DFT results

Task: estimate the HSE06 result for trigonal ZnCd$_5$S$_5$Te (space group #156).
Answer: computed energy gap between occupied and unoccupied states 0.591 eV

Task: estimate the HSE06 result for Ce substituting for W (Ce$_\text{W}$) in C40 tungsten disilicide (substituted fraction x = 1/9).
Answer: computed energy gap between occupied and unoccupied states 0.000 eV

Q: What does DD-RSH-CAM give for Nb substituting for Si (Nb$_\text{Si}$) (site 2 of 4) in triclinic silica (space group #1) (12.5% Nb doping)?
A: The computed energy gap between occupied and unoccupied states is 6.820 eV and the M$_{tot}$ per cell is 1 μ_B.

Q: What does PBEsol give for Mo substituting for Li (Mo$_\text{Li}$) in alpha-lithium oxide (substituted fraction x = 1/32)?
A: The computed energy gap between occupied and unoccupied states is 1.070 eV.

Task: estimate the PBEsol result for trigonal HgSnS$_2$ (space group #164).
Answer: computed energy gap between occupied and unoccupied states 0.102 eV

Q: What does B1WC give for a neutral O vacancy (site 1 of 3) in MgO (space group Ibam) (48-atom cell)?
A: The computed energy gap between occupied and unoccupied states is 2.378 eV.

Q: What does r2SCAN give for a neutral In-on-Te antisite in AgIn3Sb2Te2 (space group P-4m2) (32-atom cell)?
A: The computed energy gap between occupied and unoccupied states is 0.000 eV.

Task: estimate the LDA result for tetragonal Al$_3$Ga$_2$N$_4$P (space group #119).
Answer: computed energy gap between occupied and unoccupied states 0.000 eV

Task: estimate the LDA result for triclinic Ge$_6$S$_3$SeTe$_2$ (space group #1).
Answer: computed energy gap between occupied and unoccupied states 0.071 eV

Q: What does TPSS give for substitutional Ag (Ag$_\text{Si}$) (site 1 of 3) in open-framework silicon (Si24) (8.33% Ag doping)?
A: The computed energy gap between occupied and unoccupied states is 0.000 eV.

Task: estimate the LDA result for Rb substituting for Ba (Rb$_\text{Ba}$) in cubic barium disilicide (substituted fraction x = 1/8).
Answer: computed energy gap between occupied and unoccupied states 0.000 eV

Q: What does HISS give for vanadium substituting for Ge in alpha-PbO2-type germanium dioxide (substituted fraction x = 1/8)?
A: The computed energy gap between occupied and unoccupied states is 4.029 eV, the M$_{tot}$ per cell is 1 μ_B and the max. atomic spin moment m$_s$ is 0.854 μ_B.